Simulation summary

## tetragonal ThCaSb$_2$ (space group P4/mmm)
r²SCAN results
calculated density: 6.55 g/cm^3
cohesive energy: 4.45 eV per atom
DOS(E$_F$): 0.191 per eV per atom

## wollastonite (CaSiO3) (space group P-1)
r²SCAN results
calculated density: 2.91 g/cm^3
energy above the convex hull of competing phases: -28 meV per atom
cohesive energy: 6.33 eV per atom
experiment: density = 2.9 g/cm³ (wollastonite, specific gravity)

## monoclinic Rh$_8$Lu$_6$O$_{21}$ (space group C2/c)
r²SCAN results
calculated density: 9.44 g/cm^3
cohesive energy: 5.84 eV per atom
DOS(E$_F$): 0.114 per eV per atom

## orthorhombic Cr$_3$Sc$_2$O$_{12}$ (space group Fmm2)
r2SCAN+rVV10 results
calculated density: 3.24 g/cm^3
cohesive energy: 5.55 eV per atom